Task: estimate the r2SCAN-L result for monoclinic CoSb$_3$Se$_3$S$_5$ in Cm.
Answer: calculated band gap 0.00 eV

Task: estimate the SCAN result for Au4In3Sn2Sb in P3m1.
Answer: calculated band gap 0.00 eV